Formula & System & Method & Remark & Result \\
\hline
a-InGaZnO4 model prepared by cooling at 270 K/ps & O atom (neighbours Zn at 1.97 Å (which has 4 O), In at 2.18 Å (6 O), In at 2.21 Å (5 O), In at 2.27 Å (4 O); 2.56 Å from the defect) at an O vacancy holding one H (charge 0; as H on metal; the missing O was bonded to 2 In and 1 Ga; nearest metals In at 2.0 Å, Zn at 2.2 Å, Zn at 2.6 Å, Zn at 2.7 Å and Ga at 2.9 Å) & LAK on r2SCAN geometries & not checked against measurements; a learned potential made the glass; it may ionize in a larger cell & isotropic ¹⁷O hyperfine coupling -142 MHz; principal ¹⁷O hyperfine value (smallest in size) -128 MHz; principal ¹⁷O hyperfine value (middle in size) -129 MHz; principal ¹⁷O hyperfine value (largest in size) -169 MHz \\
vacuum-separated Hf0.5Zr0.5O2 (111) slab containing 5 cation planes and constructed from the non-centrosymmetric orthorhombic structure (space group Pca2_1) & polar axis c, Hf and Zr in alternate planes, with 1 NH3 taken up on each face per 45 Å² cell & r2SCAN+rVV10 & not checked against measurements & mean bond length of O bound to 4 cations (at the polarization's positive face) 2.18 Å; mean Bader charge of O bound to 4 cations (at the polarization's positive face) -1.35 e \\